ωB97X-D3(BJ) run on complex between the products Rh(CH2CHCH2)2Br and CH3CHCH2 of the gas-phase Rh(CH2CHCH2)3 + HBr protolysis, multiplicity = 1 finished: S_rel (298 K, 1 bar, separated reactants as zero) = -145.2 J/(mol K), net charge of the first reactant fragment from Hirshfeld population analysis = 0.32 e
DFT-r2SCAN run on wurtzite AlN in P63mc, B on Al's site next to Ca on Al's site, charge -1, Cs symmetry, local vibrational mode: the 2nd highest of 3 (remark: may lie within the host's longitudinal optical band) finished: kinetic energy distribution (KED) fraction for the B atom in the defect = 0.37, squared amplitude of the normalised mass-weighted eigenvector on one N atom at a distance of 1.45 Å from the defect B = 0.10, proportion of the vibrational mode's kinetic energy carried by an N neighbour 1.57 Å away from the B of the defect (greater share of 2 such neighbours) = 0.06, proportion of the vibrational mode's kinetic energy carried by an N neighbour 1.57 Å away from the B of the defect (lesser share of 2 such neighbours) = 0.05, tilt of the defect B atom's oscillation direction away from the c-axis = 90 °